{"formula": "thermal ALD of RhSi on Si-terminated MnP-type RhSi(011) (axes b < a < c) from RhCl3, then SiH2Cl2", "case": "doses: 10 Pa for 2 s then 100 Pa for 10 s, with 5 s purges", "xc": "a mean-field microkinetic model on rev-vdW-DF2 (worse than guessing on published processes)", "remark": "this model missed its lab check; growth from the precursor alone may be false; some by-products' volatility is assumed; saturation is unsure, as dense layers rebuild the surface; unlimited, CVD-like growth from an endless supply of gas, off the film's composition; growth may be false, as a reactant would probably just condense", "net Rh loading per cycle at T = 200 °C [atoms/nm²]": 18, "net Si loading per cycle at T = 200 °C [atoms/nm²]": 5.1, "net Rh loading per cycle at T = 300 °C [atoms/nm²]": 1700, "net Si loading per cycle at T = 300 °C [atoms/nm²]": 110, "net Rh loading per cycle at T = 400 °C [atoms/nm²]": 37000, "net Si loading per cycle at T = 400 °C [atoms/nm²]": 1300}